Computed values

DFT-r2SCAN gives the orthorhombic CuLa₂Sn₆ (010) surface (Amm2) (6.7 Å film) a work function of 4.00 eV.
DFT-PBEsol predicts that a (001) film of Au4Cu2Zn3 (about 12 Å thick (on the ordered crystal's own axes), with Ag for the outermost Au) has a work function of 4.34 eV.
DFT-PBEsol gives the (010) surface of VW2Si6 (Immm) (11.7 Å film) a work function of 4.43 eV.
DFT-r2SCAN predicts that a thin (311)-oriented layer of ytterbium trialuminide (YbAl₃) (about 8 Å thick, with In for the outermost Al) has a work function of 3.56 eV.
DFT-PBEsol predicts that the rhombohedral Al₂CoTi (112̄0) surface (R3m) (5.7 Å film) has a work function of 3.92 eV.
r2SCAN+rVV10 predicts that a nanosheet of monoclinic HfS₂Te₂Zr (P2/m) (2 layers) has a work function of 5.14 eV.
optB88-vdW gives the hexagonal Bi₂Mg₆Rh (101̄0) surface (P6̄2m) (21.1 Å film) a work function of 3.60 eV.
DFT-PBEsol predicts that a thin (001)-oriented layer of AsIrSb (about 9 Å thick (on the ordered crystal's own axes)) has a work function of 4.72 eV.
MS-PBEl predicts that a (001) film of VW (about 9 Å thick ({110} on the underlying cubic axes), with Ti for the outermost V) has a work function of 4.76 eV.
DFT-HSE06 gives a thin (110)-oriented layer of ORuZr₃ (about 9 Å thick (on the ordered crystal's own axes), with Ti for the outermost Zr) (remark: doubtful: this k-mesh is coarse for a metal) a work function of 3.31 eV.
DFT-PBEsol predicts that the rhombohedral AuBa₃ (112̄0) surface (R3̄m) (6.9 Å film) has a work function of 2.48 eV.
HSE03 gives a thin (101̄0)-oriented layer of Fe₃Sn (about 9 Å thick, with Ga for the outermost Sn) (remark: doubtful) a work function of 4.44 eV.
DFT-HSE06 predicts that the (100) surface of RhCo8 (I4/mmm) (7.5 Å film) has a work function of 4.43 eV.
DFT-PBEsol gives the tetragonal BiTeU (100) surface (P4/nmm) (10.9 Å film) a work function of 3.93 eV.
MS-B86bl gives the tetragonal Pd₅Rh (101) surface (P4/mmm) (5.3 Å film) a work function of 4.83 eV.
DFT-PBEsol predicts that the tetragonal CdZr (110) surface (P4/nmm) (6.5 Å film) has a work function of 3.78 eV.
DFT-HSE06 predicts that the cubic CaIrP (001) surface (P2₁3) (9.2 Å film) has a work function of 3.94 eV.
DFT-r2SCAN predicts that a thin (001)-oriented layer of Bi₂GaIn₆ (about 8 Å thick (on the ordered crystal's own axes), with Hg for the outermost In) (remark: doubtful) has a work function of 4.27 eV.
DFT-r2SCAN gives the (010) surface of Ca3Co4Ga2 (C2/m) (6.1 Å film) (remark: doubtful) a work function of 3.27 eV.
DFT (LDA) gives the tetragonal CoP₂U (100) surface (P4/nmm) (3.6 Å film) a work function of 4.59 eV.
DFT-HSE06 gives a nanosheet of rhombohedral silicon monotelluride (SiTe) (R3̄m) (3 layers) a work function of 3.76 eV.
r2SCAN+SOC predicts that the hexagonal PdScY (101̄0) surface (P6̄2m) (18.3 Å film) has a work function of 2.80 eV.
DFT (LDA) gives a thin (112̄0)-oriented layer of yttrium hypocarbide (Y₂C) (about 7 Å thick) a work function of 2.95 eV.
DFT-PBEsol gives the (100) surface of YMn2B2 (I4/mmm) (3.4 Å film) a work function of 3.15 eV.
DFT-HSE06 gives the hexagonal InLaPdPt (112̄0) surface (P6̄m2) (6.9 Å film) a work function of 3.45 eV.
DFT-HSE06 predicts that the hexagonal AsHfOs (101̄0) surface (P6̄2m) (5.6 Å film) has a work function of 4.09 eV.
BEEF-vdW gives the tetragonal AlCo₂Cu₂ (101) surface (I4/mmm) (8.2 Å film) a work function of 4.47 eV.
DFT-r2SCAN gives the tetragonal Mo₅W₄Zr (110) surface (P4/mmm) (6.7 Å film) a work function of 4.69 eV.
DFT-r2SCAN predicts that the (110) surface of Ca2PdAu (Fm-3m) (5.0 Å film) has a work function of 2.59 eV.
DFT-r2SCAN gives the tetragonal CoGe₃Ti₄ (101) surface (I4/mcm) (8.8 Å film) a work function of 4.08 eV.
DFT-HSE06 gives the trigonal CoNi (101̄1) surface (P3̄m1) (4.1 Å film) (remark: doubtful: the cells may be in different spin or electronic states, so their differences needn't come from the stated change) a work function of 4.05 eV.
DFT-r2SCAN predicts that a (110) film of TiNiCuAl (about 8 Å thick, with Ir for the outermost Al) has a work function of 4.78 eV.